DFT results

holmium potassium selenide (HoKSe2) [R-3m]; r2SCAN+SOC; magnetic moment 0.99 Bohr magnetons per atom